Calculated properties

Q: What does r2SCAN+D3(BJ) give for Ga1 In1 Li2 Se4 [I4̄, No. 82]?
A: The directionally averaged hole effective mass (harmonic mean) is 0.531 m0.

Q: What does AK13 give for RbKCdO2 [I4mm] (remark: doubtful)?
A: The directionally averaged hole effective mass (harmonic mean) is 2.939 m0.

Task: estimate the r2SCAN+D4 result for H3 Li3 P2 [Pm, No. 6] (remark: doubtful).
Answer: directionally averaged hole effective mass (harmonic mean) 0.666 m0

Q: What does PBEsol give for In1 Li1 Pd1 Zr1 [F4̄3m, No. 216]?
A: The directionally averaged hole effective mass (harmonic mean) is 0.677 m0, the Hill shear modulus is 64.25 GPa, the aggregate Young's modulus Y (VRH) is 162.9 GPa, the stiffness matrix element C11 is 167.7 GPa and the stiffness matrix element C12 is 91.53 GPa.

Task: estimate the PBEsol result for Ag2 Bi1 Ga1 S4 [I4̄, No. 82].
Answer: directionally averaged hole effective mass (harmonic mean) 0.706 m0

Q: What does AK13 give for AuScS2 [R-3m]?
A: The directionally averaged hole effective mass (harmonic mean) is 0.527 m0.

Q: What does PBEsol give for Cd2 Mg1 O1 S3 Zn1 [Pm, No. 6]?
A: The directionally averaged hole effective mass (harmonic mean) is 0.387 m0, the Hill shear modulus is 20.83 GPa, the aggregate Young's modulus Y (VRH) is 56.91 GPa, the highest phonon frequency at q = 0 for the cell used in the calculation is 520.8 cm^-1, the ΔE_mix vs. Pm MgCd₂ZnO₄ and Pm MgCd₂ZnS₄ is 39.91 meV per atom and the νH is 0.366.

Task: estimate the GLLB-SC result for Ca1 Hg1 S3 Zn1 [P3m1, No. 156].
Answer: directionally averaged hole effective mass (harmonic mean) 0.581 m0

Q: What does r2SCAN give for Hg1 O6 Sn2 Zn1 [R3, No. 146]?
A: The directionally averaged hole effective mass (harmonic mean) is 1.781 m0.

Q: What does optB86b-vdW give for La2 O6 Pt1 Zn1 [R3̄, No. 148]?
A: The directionally averaged hole effective mass (harmonic mean) is 1.893 m0.

Q: What does r2SCAN give for HgZnSi2P4 [I-4]?
A: The directionally averaged hole effective mass (harmonic mean) is 0.470 m0.

Q: What does PBEsol give for Pb4 S1 Se1 Te2 [R3m, No. 160]?
A: The directionally averaged hole effective mass (harmonic mean) is 0.109 m0, the Hill shear modulus is 28.71 GPa, the aggregate Young's modulus Y (VRH) is 72.33 GPa, the stiffness matrix element C11 is 87.02 GPa and the stiffness matrix element C12 is 25.48 GPa.

Task: estimate the TASK result for O4 Sb1 Sc1 [Cmmm, No. 65].
Answer: directionally averaged hole effective mass (harmonic mean) 1.829 m0

Task: estimate the r2SCAN result for Ca1 Mg2 S3 [P3̄m1, No. 164].
Answer: directionally averaged hole effective mass (harmonic mean) 0.554 m0

Task: estimate the r2SCAN+D4 result for Ag1 Bi2 Cu1 S2 Te2 [C2, No. 5].
Answer: directionally averaged hole effective mass (harmonic mean) 0.625 m0

Q: What does LDA give for NaLi3Br4 [Pm-3m]?
A: The directionally averaged hole effective mass (harmonic mean) is 0.811 m0, the Hill shear modulus is 19.08 GPa, the aggregate Young's modulus Y (VRH) is 47.58 GPa, the highest phonon frequency at q = 0 for the cell used in the calculation is 237.7 cm^-1, the ΔE_mix vs. Fm3̄m NaBr and Fm3̄m LiBr is 27.22 meV per atom and the νH is 0.247.

Q: What does LDA give for Al2 Ga1 In1 P2 Sb2 [P2, No. 3]?
A: The directionally averaged hole effective mass (harmonic mean) is 0.182 m0, the highest phonon frequency at q = 0 for the cell used in the calculation is 383.0 cm^-1 and the ΔE_mix vs. P2221 InAlPSb and P2221 GaAlPSb is 6.006 meV per atom.

Task: estimate the r2SCAN result for Ge1 Hg2 P4 Si1 [I4̄, No. 82].
Answer: directionally averaged hole effective mass (harmonic mean) 0.182 m0

Task: estimate the MGGAC result for P1 S2 Sc1 [Cm, No. 8].
Answer: directionally averaged hole effective mass (harmonic mean) 0.787 m0

Task: estimate the AM05 result for Br5 Cl1 Ge2 Sr1 [Cm, No. 8].
Answer: directionally averaged hole effective mass (harmonic mean) 1.694 m0

Task: estimate the LDA result for In1 N4 Sc1 Y2 [I4/mmm, No. 139].
Answer: directionally averaged hole effective mass (harmonic mean) 0.273 m0

Task: estimate the r2SCAN result for BeHg2ZnTe4 [Pmm2].
Answer: directionally averaged hole effective mass (harmonic mean) 0.152 m0

Q: What does r2SCAN give for Au1 Bi1 Cs1 Li1 [Ama2, No. 40] (remark: doubtful)?
A: The directionally averaged hole effective mass (harmonic mean) is 0.156 m0.

Task: estimate the PBEsol result for At3 Ca2 P3 Sr4 [C2/m, No. 12].
Answer: directionally averaged hole effective mass (harmonic mean) 0.544 m0, Hill shear modulus 19.37 GPa, aggregate Young's modulus Y (VRH) 48.38 GPa, highest phonon frequency at q = 0 for the cell used in the calculation 253.3 cm^-1, ΔE_mix vs. R3̄m Sr₂PAt and R3̄m Ca₂PAt 5.335 meV per atom and νH 0.249

Task: estimate the GFN1-xTB (tight binding) result for WMoSe2S2 [P1] (remark: doubtful: it relaxed to a cell whose proportions differ from the given one's by over 8%).
Answer: directionally averaged hole effective mass (harmonic mean) 0.926 m0, Hill shear modulus 33.36 GPa, aggregate Young's modulus Y (VRH) 83.07 GPa, highest phonon frequency at q = 0 for the cell used in the calculation 404.3 cm^-1, ΔE_mix vs. Cm WMoSe₄ and Cm WMoS₄ -24.77 meV per atom and νH 0.245

Q: What does PBEsol give for Cs1 O8 P2 Rb2 Sc1 [P3̄m1, No. 164] (remark: doubtful)?
A: The directionally averaged hole effective mass (harmonic mean) is 2.666 m0.

Q: What does r2SCAN give for C3 Ga5 N1 [P6₃mc, No. 186]?
A: The directionally averaged hole effective mass (harmonic mean) is 0.458 m0.

Q: What does mBJ give for MgZn5S3Se3 [P3m1]?
A: The directionally averaged hole effective mass (harmonic mean) is 0.577 m0.

Task: estimate the MS-B86bl result for K1 Li1 S1 Se4 [I4̄, No. 82] (remark: doubtful).
Answer: directionally averaged hole effective mass (harmonic mean) 1.712 m0

Task: estimate the TASK result for S4 Sn1 Ti1 [I4̄, No. 82].
Answer: directionally averaged hole effective mass (harmonic mean) 1.054 m0

Task: estimate the r2SCAN+D4 result for As1 In8 P7 [P3m1, No. 156].
Answer: directionally averaged hole effective mass (harmonic mean) 0.225 m0

Task: estimate the r2SCAN+D3(BJ)-ATM result for Lu1 Nb1 S4 [I4₁/a, No. 88] (remark: doubtful).
Answer: directionally averaged hole effective mass (harmonic mean) 0.968 m0